PBE0-D4//rev-vdW-DF2 gives gaseous InC4H12Sb in the saturated vapor over solid In3(C2H6Sb)3(Me)6 (C2H6Sb has SMILES [CH3][Sb-][CH3]) (molecular solid crystallizing in P21/c, primitive cell containing 4 formula units) (remark: the same calculation in rev-vdW-DF2 missed its lab check on differences between like compounds; melting and decomposition are ignored; this method overstates metal-organics' vapor pressures, on average over tenfold; a very soft mode may overstate the entropy and pressure) an equilibrium mole fraction at the temperature corresponding to a vapor pressure of 1 mmHg of 8.1e-06.